We ran PBEsol on r2SCAN geometries on Ag diffusion by exchange with a vacancy in RuTi [Pm-3m, #221] (on Ru's site, paired with a vacancy of Ru) (remark: not checked against measurements) and found that its vacancy–solute binding energy, positive for attraction is 0.07 eV.
We ran RPBE on r2SCAN geometries on Mn diffusion by exchange with a vacancy in titanium diboride [P6/mmm, #191] (on Ti's site, paired with a vacancy of Ti) (remark: not checked against measurements; may not be converged with the cell's size) and found that its vacancy–solute binding energy, positive for attraction is 0.22 eV.
When Va_N-mediated Ge_N diffusion in TiTaN₂ [I4₁/amd, #141] (an ordered alloy) is calculated with r2SCAN (remark: not checked against measurements), the vacancy–solute binding energy, positive for attraction is 0.29 eV.
When Ti diffusion by exchange with a vacancy in rhodium aluminide [Pm-3m, #221] (on Rh's site, paired with a vacancy of Rh) is calculated with optB86b-vdW on r2SCAN geometries (remark: not checked against measurements), the vacancy–solute binding energy, positive for attraction is 0.15 eV.
We ran r2SCAN on Sb diffusion by exchange with a vacancy in tungsten carbide [P-6m2, #187] (on W's site, paired with a vacancy of W) (remark: not checked against measurements) and found that its vacancy–solute binding energy, positive for attraction is 0.64 eV.
We ran RPBE on r2SCAN geometries on K diffusion by exchange with a vacancy in dimolybdenum carbide [Pbcn, #60] (on Mo's site, paired with a vacancy of Mo, axes a < c < b) (remark: not checked against measurements) and found that its vacancy–solute binding energy, positive for attraction is 2.36 eV.
When Sc diffusion by exchange with a vacancy in ruthenium aluminide [Pm-3m, #221] (starting from Sc on Ru's site and a vacancy of Ru, whose lowest pair has Sc moved to Al's site) is calculated with PBEsol on r2SCAN geometries (remark: not checked against measurements; the host rearranges differently round the pair and the lone vacancy), the vacancy–solute binding energy, positive for attraction is 0.15 eV.
We ran optB86b-vdW on r2SCAN geometries on Ir diffusion by exchange with a vacancy in Ni₂Al₃ [P-3m1, #164] (on Al's site, paired with a vacancy of Al) (remark: not checked against measurements; the host rearranges differently round the pair and the lone vacancy; in the lowest pair an atom of Ni has filled the Al vacancy and left its own site empty) and found that its vacancy–solute binding energy, positive for attraction is 0.51 eV.
We ran r2SCAN on In diffusion by exchange with a vacancy in vanadium nitride [P-6m2, #187] (starting from In on N's site and a vacancy of N, whose lowest pair has In moved to V's site) (remark: not checked against measurements; a structure wasn't relaxed in its final electronic state; the host rearranges differently round the pair and the lone vacancy) and found that its vacancy–solute binding energy, positive for attraction is 1.24 eV.
We ran PBEsol on r2SCAN geometries on Zr migration by the vacancy mechanism in Mo3Si [Pm-3n] (on Mo's site, paired with a vacancy of Mo) (remark: not checked against measurements) and found that its vacancy–solute binding energy, positive for attraction is 0.59 eV.
When Ir diffusion by exchange with a vacancy in nickel monoaluminide [Pm-3m, #221] (on Ni's site, paired with a vacancy of Ni) is calculated with r2SCAN (remark: not checked against measurements), the vacancy–solute binding energy, positive for attraction is 0.07 eV.
When Pd diffusion by exchange with a vacancy in niobium nitride [P-6m2, #187] (on Nb's site, paired with a vacancy of Nb) is calculated with PBEsol on r2SCAN geometries (remark: not checked against measurements), the vacancy–solute binding energy, positive for attraction is 0.14 eV.